First-principles data

| crystal | case | functional | remark | result |
|---|---|---|---|---|
| sapphire (aluminium oxide) | (Si<sub>Al</sub> + H<sub>i</sub>) complex, charge state -1, total spin 1/2, approximate point group C3 | DD-PBE0 on HSE06 geometries | - | net unpaired spin on all aluminum atoms combined 0.02 electrons; net unpaired spin on all hydrogen atoms combined 0.01 electrons; net unpaired spin on all oxygen atoms combined 0.42 electrons; net unpaired spin on all silicon atoms combined 0.56 electrons |
| Te vacancy in freestanding monolayer GaTe | - | rev-vdW-DF2 | - | lowest-energy charge state for a mid-gap Fermi level 0.00 e |
| the gas-phase ion-pair formation e⁻ + IrBr(CO)2 → Ir(CO)2⁺ + Br⁻ + e⁻ | - | PBE0-D3(BJ)//ωB97X-D3(BJ) | not checked against measurements; a ground state's spin is unsure | thermochemical threshold E<sub>th</sub>(0 K) 8.68 eV |
| amorphous HfO2 on amorphous InGaZnO4 | Zn atom (bonded to 4 O at 1.88 to 2.17 Å; at the interface) in a stack | PBEsol ΔSCF on HSE06 geometries | atoms' shifts narrowly missed their lab check; one small model of the interface | Zn 2p chemical shift from the average binding energy in the bulk-like region of the amorphous InGaZnO<sub>4</sub> -0.07 eV; Zn 2p BE shift due to initial-state effects, relative to the average BE inside the a-InGaZnO<sub>4</sub> layer 0.08 eV; final-state (relaxation) component of the Zn 2p chemical shift referenced to the mean peak position inside the amorphous InGaZnO<sub>4</sub> -0.15 eV |
| the gas-phase dissociation IrCl3Br → IrCl3 + Br | - | CCSD(T)//ωB97X-D3(BJ) | not checked against measurements; a ground state's spin is unsure | BDE at 0 K 1.67 eV |
| methylated amorphous SiO2 (a model of SiOCH), with 2.8 Si-CH3 and 1.4 OH per nm² | reaction PH3 → PH2* + H* (with the H going to the surface's O, opening one of the surface's Si-O bonds), 1.45 nm² cell, gas at 10 Pa | transition-state theory on optB88-vdW//r2SCAN+rVV10 | r2SCAN+rVV10 missed its lab check on sticking probabilities; a lower path may exist; one patch of a glass that a learned potential made; the slab may have a lower form; with estimated vibrations | log10 of the first-order rate constant for reaction of the adsorbed species, in s⁻¹, at 250 °C -16.2 |
| gaseous Si(NMe2)3(OEt)⁺ | doublet, cation of: tris(dimethylamino)(ethoxy)silane | ωB97X-D3(BJ) | - | zero point energy (ZPE) 8.770 eV |
| amorphous TiO2 with 4.1 OH per nm² | reaction O-[C6H11]* + MoO2Cl2 → O-MoOCl2(O[C6H11])* at a full inhibitor layer of 3-hexyne (bound by hexyne + H* → C6H11*; 2.7 per nm²), less one molecule per cell,, 1.46 nm² cell | optB88-vdW//r2SCAN+rVV10 | not checked against measurements; one patch of a glass that a learned potential made | E<sub>TS</sub> relative to the separated reactants 0.62 eV; activation barrier relative to the adsorbed state 1.61 eV; E(adsorbed products) − E(separated reactants) -1.15 eV |
| reaction Ti(N(CH3)2)(NH3)* → Ti(N(CH3)2)* + NH3* on N/Ti-terminated TiN(100) | - | harmonic transition-state theory on optB88-vdW//rev-vdW-DF2 | the same calculation in rev-vdW-DF2 missed its lab check on barriers | log10 k<sub>fwd</sub> (s⁻¹) at 200 °C 3.0; log10 k<sub>fwd</sub> (s⁻¹) at 300 °C 4.8; log10 k<sub>fwd</sub> (s⁻¹) at 400 °C 6.0; log10 k<sub>b</sub> (s⁻¹ per site, unit coverages) at 300 °C 8.2 |
| adsorbed CHNH on Al-terminated Al<sub>3</sub>Ta(110) | - | rev-vdW-DF2 | - | Bader charge on the adsorbate (net) -0.93 e; change in work function due to adsorption of one adsorbate per 1.4 nm² -0.33 eV; wavenumber of the stiffest harmonic adsorbate mode 3310 cm^-1 |
| reaction Ru(dmbd)* + O* → Ru(CH3C(CH)C(CH2)CH3)* + OH* on Ru(10-11) | dmbd: 2,3-dimethylbutadiene | optB88-vdW//rev-vdW-DF2 | the same calculation in rev-vdW-DF2 missed its lab check | E<sub>act</sub> vs. separately adsorbed reactants 1.60 eV |
| gaseous CuCp(OH) | name: (cyclopentadienyl)(hydroxo)copper | ωB97M-V without VV10//ωB97X-D3(BJ) | not checked against measurements | isotropic static electronic polarizability 13.4 Å³ |